DFT results

When ScAlCl6 (R3, rhombohedral) is calculated with hybrid DFT (HSE06), the calculated band gap is 5.3 eV.
We ran r2SCAN+rVV10 on Rh8Co (I4/mmm, tetragonal) (remark: not the ground state) and found that its calculated band gap is 0.0 eV.
When the (110) facet of HfZr4C4N (I4/mmm, tetragonal) (d_slab = 9.3 Å) is calculated with optB88-vdW, the calculated band gap is 0.0 eV.
When the (0001) facet of Fe3Si (P6_3/mmc, hexagonal) (d_slab = 8.1 Å) is calculated with v2-sregTM, the calculated band gap is 0.0 eV. As measured, bulk Fe3Si (Fm-3m) has a band gap of 0 eV (metallic, no gap).
When the (110) facet of V3PdCu (I4mm, tetragonal) (d_slab = 6.4 Å) is calculated with DFT (PBEsol), the calculated band gap is 0.0 eV.
We ran hybrid DFT (HSE06) on the (10-11) facet of PdAg3 (P6_3/mmc, hexagonal) (d_slab = 10.1 Å) and found that its calculated band gap is 0.0 eV.
When MnPtCo2Ni4B8 (Cm, monoclinic) is calculated with DFT (LDA), the calculated band gap is 0.0 eV.
When MgAgSn (F-43m, cubic) is calculated with hybrid DFT (HSE06), the calculated band gap is 0.0 eV.